DFT results

SrSnS2 in P21/m, (100) surface plane, thickness t = 12.6 Å by HISS => calculated min. direct gap 1.887 eV
Rb4In2S5 in P-1 by r2SCAN meta-GGA => lattice parameter a 7.651 Å, b-axis lattice constant 9.398 Å, lattice parameter c 10.92 Å